Calculated properties

r²SCAN ΔSCF on r²SCAN+rVV10 geometries run on F/a-HfO2 at 6.7 F atoms nm⁻², F atom (bonded to Cl; F-Cl 1.65 Å) of intact adsorbed ClF3, 0.84 nm⁻² coverage (remark: not checked against measurements; one small patch, and a learned potential made the glass; the surface is metastable, as it has a lower form; partly dissociated, with a bond stretched by over 18%; at best metastable, as a reacted form is lower; less sure, as electrons probably drifted into a level that the hole pulls down) finished: core-level F 1s binding-energy shift (relative to F bonded to Cl in gaseous ClF3, 1.71 Å from its heavy neighbour) = -0.85 eV, final-state (screening) part of the F 1s shift (relative to F bonded to Cl in gaseous ClF3, 1.71 Å from its heavy neighbour) = -1.82 eV
RPBE ΔSCF on r²SCAN+rVV10 geometries run on TiN(111), with a full layer of NH in the places of the next N, F atom (in F5W; bonded to W; accepting 2 H bonds from N; one of 4 alike) of the adsorbed product of the step N-H* + WF6 → N-WF5* + HF, coverage 1.08 per nm² (remark: not checked against measurements; an idealized termination; the product may have lower forms) finished: core-level F 1s binding-energy shift (relative to F bonded to W in gaseous WF6, after adding the adsorbate-free surface's work function) = -5.87 eV
RPBE ΔSCF on r²SCAN+rVV10 geometries run on pristine NiSi(010) in the Pnma setting with b as the smallest lattice parameter, F atom (bonded to C; one of 3 alike) of intact adsorbed CF3, 0.89 nm⁻² coverage (remark: not checked against measurements; the thin slab distorts; the surface is metastable, as it has a lower form; at best metastable, as a reacted form is lower) finished: core-level F 1s binding-energy shift (relative to F bonded to H in gaseous HF, after adding the adsorbate-free surface's work function) = -3.16 eV
HSE06 ΔSCF on r²SCAN+rVV10 geometries run on clean (0001) face of Al2O3 in the alpha phase, F atom (bonded to Al of the surface; F-surface Al 1.64 Å) of the adsorbed product of the step WF5* → WF4* + F* (earlier: WF6 dissociates at its bond to F), 0.73 nm⁻² coverage (remark: not checked against measurements; the product may have lower forms) finished: core-level F 1s binding-energy shift (relative to F bonded to W in gaseous WF6) = -4.07 eV
PBEsol ΔSCF on r²SCAN geometries run on HfSiO4 [I41/amd], F on O's site next to Si on Hf's site, charge +1, atom: F with 1 Si at 1.65 Å and 1 Hf at 2.44 Å, part of the defect (remark: such values missed their lab check, which had only other elements) finished: core-level F 1s binding-energy shift (relative to F on O's site at charge +1) = -0.86 eV